rev-vdW-DF2 gives Hf(NH₂)F adsorbed on the Hf/N termination of HfN(100) a net Bader charge of the adsorbate of -0.29 e, a work function change upon adsorption at one adsorbate per 1.03 nm² of -0.06 eV and a highest harmonic vibrational frequency of the adsorbate of 3403 cm-1.